{"compound": "SrRuO4F", "space_group": "C2/m, #12", "system": "keeping the CaRuO4F lattice", "method": "DFT (r2SCAN)", "magnetization M [μ_B/atom]": 0.14}
{"compound": "ordered MgMnSi0.75Ge0.25", "space_group": "I4mm, #107", "system": "+0.5% [110] uniaxial strain", "method": "rev-vdW-DF2", "remark": "not the ground state; doubtful: the result may owe much to the strain of another method's geometry", "magnetization M [μ_B/atom]": 0.66}
{"compound": "Ni4Ag", "space_group": "C2/m", "method": "r2SCAN+rVV10", "magnetization M [μ_B/atom]": 0.57}
{"compound": "TiIrCoAl", "space_group": "F-43m, #216", "system": "16 GPa", "method": "MS-PBEl", "magnetization M [μ_B/atom]": 0.25}
{"compound": "EuOH", "space_group": "R-3m, #166", "method": "DFT (PBEsol)", "magnetization M [μ_B/atom]": 2.00}
{"compound": "VAuAl", "space_group": "Cmcm", "method": "r2SCAN+D3(BJ)-ATM", "magnetization M [μ_B/atom]": 0.86}
{"compound": "Sr3Fe2O5", "space_group": "Immm", "system": "at 6 GPa", "method": "r2SCAN+rVV10", "magnetization M [μ_B/atom]": 0.71}
{"compound": "V2Mn3Al", "space_group": "Cmmm, #65", "method": "r2SCAN+rVV10", "remark": "doubtful", "magnetization M [μ_B/atom]": 0.67}
{"compound": "Gd3ScO", "space_group": "Pm-3m, #221", "method": "DFT (r2SCAN)", "remark": "not the ground state", "magnetization M [μ_B/atom]": 4.92}
{"compound": "Fe3GaAl2", "space_group": "P4/mmm, #123", "method": "DFT-LDA", "magnetization M [μ_B/atom]": 0.32}
{"compound": "Ti2CrMn2Fe", "space_group": "C2/m, #12", "method": "vdW-DF-cx", "remark": "doubtful", "magnetization M [μ_B/atom]": 0.42}
{"compound": "MnHgS2", "space_group": "P3m1, #156", "method": "DFT-LDA", "magnetization M [μ_B/atom]": 1.22}
{"compound": "inverse Heusler Mn2RuSn", "space_group": "F-43m", "system": "-0.5% biaxial strain in the (111) plane", "method": "HISS", "magnetization M [μ_B/atom]": 2.08}
{"compound": "ScFeO3", "space_group": "R-3c, #167", "method": "revTPSS", "magnetization M [μ_B/atom]": 0.85}
{"compound": "MnRuNiAl", "space_group": "F-43m", "method": "DFT (r2SCAN)", "magnetization M [μ_B/atom]": 1.02}
{"compound": "MnTe", "space_group": "Cmc21", "system": "-2.4% biaxial strain in the (100) plane", "method": "hybrid DFT (HSE06)", "magnetization M [μ_B/atom]": 0.00}
{"compound": "vanadium(IV) telluride", "space_group": "P-3m1, #164", "system": "+2.4% [1-100]/[0001] shear strain", "method": "DFT-LDA", "magnetization M [μ_B/atom]": 0.00}
{"compound": "FeCu3", "space_group": "P4/mmm, #123", "method": "DFT-LDA", "magnetization M [μ_B/atom]": 0.00}
{"compound": "Ba2SrRuO6", "space_group": "I4/m", "method": "hybrid DFT (HSE06)", "remark": "not the ground state", "magnetization M [μ_B/atom]": 0.20}
{"compound": "Fe2Co", "space_group": "P-3m1, #164", "method": "WC", "magnetization M [μ_B/atom]": 2.29}
{"compound": "MnCo2Sn3", "space_group": "Cmmm", "system": "+2% biaxial strain in the (100) plane", "method": "DFT (PBEsol)", "magnetization M [μ_B/atom]": 0.51}
{"compound": "MgV2O5", "space_group": "Cmcm", "method": "DFT-LDA", "magnetization M [μ_B/atom]": 0.25}
{"compound": "Ir2Cu2Ni", "space_group": "C2/m", "method": "DFT (PBEsol)", "remark": "doubtful: it relaxed to a cell whose proportions differ from the given one's by over 8%", "magnetization M [μ_B/atom]": 0.03}
{"compound": "manganese(II) carbodiimide", "space_group": "R-3m, #166", "method": "r2SCAN+rVV10", "magnetization M [μ_B/atom]": 0.00}
{"compound": "SmIr2Ge2", "space_group": "I4/mmm, #139", "method": "PBEsol+SOC", "magnetization M [μ_B/atom]": 1.13}
{"compound": "Zr2VFe3", "space_group": "R-3m, #166", "method": "DFT (PBEsol)", "magnetization M [μ_B/atom]": 0.31}
{"compound": "V2MoS5Te", "space_group": "P3m1", "method": "PBEsol+SOC", "magnetization M [μ_B/atom]": 0.18}
{"compound": "Cr3MnIn2", "space_group": "P4mm", "method": "DFT (r2SCAN)", "remark": "doubtful", "magnetization M [μ_B/atom]": 0.07}
{"compound": "CoGe", "space_group": "Pnma", "system": "on the lattice of CoSi", "method": "DFT-LDA", "magnetization M [μ_B/atom]": 0.00}
{"compound": "V3GaO8", "space_group": "Cm", "method": "optB88-vdW", "magnetization M [μ_B/atom]": 0.17}
{"compound": "ordered Co2Si0.5Ge0.5", "space_group": "Imma, #74", "method": "DFT (PBEsol)", "magnetization M [μ_B/atom]": 0.56}
{"compound": "manganese diboride", "space_group": "Cmmm, #65", "method": "OFR2", "remark": "not the ground state", "magnetization M [μ_B/atom]": 0.61, "observed": "MnB2 (P6/mmm): saturation moment per atom 0.19 μB (per Mn atom, corrected for Mn3B4 impurity)"}